Calculated properties

Within r²SCAN+rVV10, CaLa2Te4 in I-42d is found to have a density of 6.11 g/cm³, an energy above competing phases of 20 meV/atom and a cohesive energy of 4.81 eV/atom. Mg2Fe3GeSi2N8 in P1 was studied in r²SCAN+DMFT at 600 K with a fixed double counting, paramagnetic, with an assumed rate for phonons, where its resistivity at 600 K by DMFT equals 4840 μΩ cm and its paramagnet's Seebeck coefficient at 600 K by DMFT equals 19 μV/K. Within r2SCAN meta-GGA, WRh2 in Pnma is found to have a net moment of 0.00 μB/atom. RbFeF6 in R-3 was studied in r²SCAN+U, where its volume equals 14.8 Å³/atom. Within r2SCAN meta-GGA, the (311) surface plane of spinel ZnSc2O4 is found to have a surface energy of 1.46 J/m2. Within the study of a defect (r²SCAN, against HSE06's band edges), Mg_{Al} in GaAlP2 in Cm is found to have a defect's formation energy in mid-gap, under the growth that favours it of 0.36 eV. Within r²SCAN+rVV10, the (101) surface plane of RhBi3 in Pnma is found to have a work function of 3.88 eV. Within r²SCAN+U, Ca5Co2Sc2O12 in C2 (remark: without scattering by spins) is found to have a lattice thermal conductivity along a at 300 K by the Boltzmann equation in r2SCAN+U of 6.11 W/(m K), a lattice thermal conductivity along b at 300 K by the Boltzmann equation in r2SCAN+U of 3.62 W/(m K), a lattice thermal conductivity along c at 300 K by the Boltzmann equation in r2SCAN+U of 5.66 W/(m K), a lattice thermal conductivity in its best direction at 300 K by the Boltzmann equation in r2SCAN+U of 8.18 W/(m K) and a mean lattice thermal conductivity with one isotope of each element at 300 K by the Boltzmann equation in r2SCAN+U of 5.27 W/(m K). V5MoSi2 in P-4m2 was studied in r2SCAN meta-GGA, where its bulk modulus equals 218 GPa. Within r2SCAN meta-GGA, Zn5Ga in P-6m2 is found to have a density of 7.31 g/cm³, a cohesive energy of 1.65 eV/atom and a states at Fermi level of 0.188 per eV per atom. Within Meep, on r²SCAN+rVV10 with the gap of HSE06, PdSb4O6 in Fd-3m is found to have a wire-grid extinction ratio at 248 nm of 22.6 dB and a wire-grid transmittance at 248 nm of 46 %. Within r2SCAN meta-GGA, RuOs3Si4 in Im-3m is found to have a density of 12.94 g/cm³, an energy above competing phases of 28 meV/atom, a cohesive energy of 6.59 eV/atom and a states at Fermi level of 0.13 per eV per atom.